Crystal, Symmetry, Functional, Plasma energy [eV], rms electron group velocity at E_F [×10⁵ m/s], Resistivity–mean free path product (ρλ) [×10⁻¹⁶ Ω m²], Minimum plasma frequency [eV], Largest principal value of ω_p [eV], Product of bulk resistivity and mean free path (ρ_0λ) along the optimal axis [×10⁻¹⁶ Ω m²]
Y2ZrNbN4, P2/m, DFT (r2SCAN), 5.18, 6.32, 12.2, 4.71, 5.41, 11.1
AuPdTiHf, P4mm, DFT (r2SCAN), 3.92, 4.45, 14.6, 3.19, 4.23, 12.7
Sn₂Al₄La₃, P6̄2m, DFT (r2SCAN), 1.88, 3.75, 57.4, 1.15, 2.81, 28.0
YBi3Ru4O14, R-3m, DFT (r2SCAN), 1.55, 2.09, 46.1, 1.52, 1.62, 43.4
BiOTeSe2, P4/nmm, DFT (r2SCAN), 5.90, 14.4, 20.4, 0.29, 7.23, 13.6
SnRh₃Mg₂, Cmmm, DFT (r2SCAN), 4.58, 6.88, 17.9, 4.49, 4.70, 16.5
Ti2Ir3Pt3, Pmmm, DFT (r2SCAN), 4.84, 5.54, 12.2, 4.23, 5.33, 10.3
RuV₃, Cmcm, DFT (r2SCAN), 4.87, 4.90, 11.1, 4.38, 5.13, 10.0